Computed values

With GGA-PBEsol, we obtain for a neutral Cu interstitial defect in sodium tin gallium fluoride NaSnGaF6 in P312 (27-atom host supercell) a net spin magnetisation per cell of 1 Bohr magnetons and a max. atomic spin moment m_s of 0.378 Bohr magnetons. Calculations on Zn incorporated on the In sublattice in indium manganese zirconium sulfide In2MnZr2S6 in C2/m (1 of 6 replaced) with GGA-PBEsol (remark: not the ground state) yield a net spin magnetisation per cell of 14.04 Bohr magnetons and a max. atomic spin moment m_s of 4.071 Bohr magnetons. With r²SCAN, we obtain for Bi incorporated on the Te sublattice (next to 1 La, 3 Na and 2 Sb) in Na2LaSbTe4 in P2/m (1 of 16 replaced) a net spin magnetisation per cell of 0.999 Bohr magnetons and a max. atomic spin moment m_s of 0.338 Bohr magnetons. Calculations on Rh incorporated on the Y sublattice in wakefieldite (YVO4) (1 of 6 replaced) with GGA-PBEsol yield a net spin magnetisation per cell of 4 Bohr magnetons and a max. atomic spin moment m_s of 2.540 Bohr magnetons. Calculations on In incorporated on the Mg sublattice (site 2 of 2) in magnesium vanadium oxide Mg3V2O8 in Cmce (1 of 6 replaced) with TASK yield a net spin magnetisation per cell of 1 Bohr magnetons and a max. atomic spin moment m_s of 0.499 Bohr magnetons. With PBEsol+SOC, we obtain for Ru incorporated on the Ta sublattice in M-YTaO4 in C2/c (1 of 4 replaced) a net spin magnetisation per cell of 2.918 Bohr magnetons, a max. atomic spin moment m_s of 1.802 Bohr magnetons and a maximum magnitude of the site-projected orbital moment of 0.052 Bohr magnetons. Calculations on Lu incorporated on the Ca sublattice in calcium tungsten oxide CaWO4 in C2/c (1 of 4 replaced) with r²SCAN+D3(BJ)-ATM yield a net spin magnetisation per cell of 1 Bohr magnetons. With optB88-vdW, we obtain for Mn incorporated on the Pd sublattice in intermetallic Pd2In3 in P-3m1 (1 of 12 replaced) a net spin magnetisation per cell of 3.416 Bohr magnetons and a max. atomic spin moment m_s of 3.378 Bohr magnetons.